First-principles data

Calculations on an Y vacancy defect in YAuS<sub>2</sub> (R-3m, No. 166) with HSE (remark: further charges may be stable) yield a trap level E<sub>t</sub> − E<sub>v</sub> (1+/1-) of 0.97 eV, a trap depth E<sub>c</sub> − E<sub>t</sub> (1+/1-) of 1.78 eV, a trap level E<sub>t</sub> − E<sub>v</sub> (1-/3-) of 1.15 eV and a trap depth E<sub>c</sub> − E<sub>t</sub> (1-/3-) of 1.61 eV.

Calculations on a (0001) slab of Mo<sub>3</sub>Se<sub>4</sub>S<sub>2</sub> (P3m1, No. 156) (outermost layer Se, subsurface Mo, Se and S) with r2SCAN+rVV10 yield an averaged surface energy E<sub>surf</sub> of 0.20 J/m^2, an energy per unit area to cleave the crystal of 25.0 meV/Å² and a mean direction-averaged surface stress (tensile positive) of 0.0 N/m.

With r2SCAN+rVV10 with HSE06 band edges, we obtain for Ag on the Au site in silver tetrachloroaurate (AgAuCl<sub>4</sub>) (C2/c, No. 15) (remark: further charges may be stable) an emission FWHM at room temperature for hole capture in charge state -1 of 0.33 eV.

Calculations on a (101) slab of Sc<sub>3</sub>FeC<sub>4</sub> (Immm, No. 71) (outermost layer half a layer of Sc, subsurface Sc and 2 C) with r²SCAN yield a displacement of surface scandium atoms away from the middle of the slab of -0.15 Å.

With r2SCAN+rVV10, we obtain for CrAsSe<sub>4</sub> (C2/m, No. 12) a net magnetic moment of the monolayer of 2.5 μB per formula unit, an out-of-plane distance between a layer's outermost nuclei of 2.97 Å, a repeat distance per layer in the bulk of 5.82 Å and a d<sub>min</sub> (interlayer, atom to atom) of 3.52 Å.

Calculations on the (101) surface of Li2CuO2 (Immm) (ending in half a plane of Cu over Li, from the bulk band edges) with HSE yield an ionization energy of 6.01 eV.

Calculations on a neutral O vacancy defect in Pr<sub>3</sub>WO<sub>6</sub>(BO<sub>3</sub>) (P6<sub>3</sub>, No. 173) (6c position, (x, y, z) = (0.2, 0.73, 0.66), oxygen-rich environment) with r²SCAN yield a defect formation energy of 5.14 eV.

With r2SCAN+U, we obtain for a (100) slab of Cs<sub>2</sub>KFeF<sub>6</sub> (Fm-3m, No. 225) (outermost layer half a layer of Cs, subsurface F) a specific surface energy of 0.43 J/m^2.